First-principles data

At the r2SCAN level, Cd3BeS4 [I-42m] shows an orientation-averaged linear CTE (1300 K) of 7.6 ppm/°C.